W(100) without adsorbates, one impact of a neutral 15 eV He atom, incident at 90° to the surface plane, undeflected path 1.65 Å from one W and 1.80 Å from a second, both in the topmost layer, target temperature 0 K, depth increasing inward from the highest host atom by r2SCAN molecular dynamics (remark: one trajectory, not a mean) → kinetic energy of the slab (at 76.7 fs) 0.46 eV
Cl-Si(100)(2×1) with one Si-Cl bond on each dimer atom, one impact of a neutral 35 eV Ar atom, incident along the normal, aimed at a point 0.1 Å from the highest atom, which is Cl, on a line that passes 0.10 Å from Cl 1.9 Å above the top and 0.67 Å from Si at the top, slab at 0 K, depths below the host's highest atom, negative above it by r2SCAN molecular dynamics (remark: one trajectory, not a mean) → kinetic energy of the slab (at 1 fs) 0.00 eV, kinetic energy of the slab (at 6 fs) 0.00 eV, kinetic energy of the slab (at 11 fs) 0.01 eV, kinetic energy of the slab (at 16.2 fs) 0.47 eV, kinetic energy of the slab (at 21.4 fs) 6.91 eV, kinetic energy of the slab (at 26 fs) 19.33 eV
Pt(111) without adsorbates, one impact of a neutral 6.8 eV Xe atom, 45° off-normal incidence, aimed along a line 0.70 Å from one top-layer Pt atom and 1.57 Å from another, substrate temperature 0 K, depths relative to the highest substrate atom, negative above it by r2SCAN molecular dynamics (remark: one trajectory, not a mean) → kinetic energy of the slab (at 1.3 fs) 0.00 eV, kinetic energy of the slab (at 24 fs) 0.00 eV, kinetic energy of the slab (at 44.4 fs) 0.00 eV, kinetic energy of the slab (at 64.9 fs) 0.00 eV, kinetic energy of the slab (at 85.8 fs) 0.02 eV, kinetic energy of the slab (at 108.1 fs) 0.13 eV